DFT results

Task: estimate the r2SCANh result for Li5YS4 (P2/m).
Answer: computed least direct gap 3.52 eV, computed band gap with spin-orbit coupling 3.50 eV, density 2.40 g/cm³ and energy above competing phases 17 meV/atom

Task: estimate the r2SCAN+U result for Li2CoSi4O10 (P2_12_12_1) (remark: the magnetic order is undecided).
Answer: largest atomic moment 2.51 μB, magnetisation 0.15 T and lead of parallel spins over the best other order 0.0 meV per magnetic atom

Task: estimate the G₀W₀@r2SCAN result for BaCdSbF (P4/nmm).
Answer: computed band gap by G0W0 1.07 eV

Task: estimate the r²SCAN result for Mg3MoO6 (R3).
Answer: depth of the self-trapped hole's level 2.09 eV, hole self-trapping energy 0.90 eV and depth of the level of a hole self-trapped on O 2.09 eV

Q: What does r²SCAN give for Hg4TeS3 (Pmn21)?
A: The density is 7.56 g/cm³, the energy above competing phases is 38 meV/atom and the cohesive energy is 1.81 eV/atom.

Q: What does derived from HSE06, and from the study of self-trapping (r2SCAN+rVV10, with the carrier's self-interaction removed), with any spin-orbit correction give for kieserite (MgSO4·H2O)?
A: The computed band gap, with any spin-orbit shift, less the depth of the self-trapped hole's level is 5.42 eV.

Q: What does r²SCAN give for the (0 0 1) facet of NiSnP (Pbca) (slab: large)?
A: The adsorption energy of C by r2SCAN is 3.54 eV, the adsorption energy of O by r2SCAN is 0.33 eV and the adsorption energy of C less that of O by r2SCAN is 3.203 eV.

Task: estimate the r2SCAN+U+rVV10 result for K3Ni2O4 (Cmcm).
Answer: shear modulus 21 GPa and Young's modulus 56 GPa